When CaEu2O3 in C2/c is calculated with DFT-r2SCAN, the largest atomic magnetic moment is 6.63 μB, the μ_0M_s is 1.77 T, the modulus of the electron spin polarization P(EF) is 90 % and the energetic preference for ferromagnetism over the lowest-lying alternative ordering is 19 meV per magnetic atom. When Co6Ga2Se7S2 in F222 is calculated with DFT-r2SCAN, the largest atomic magnetic moment is 2.22 μB.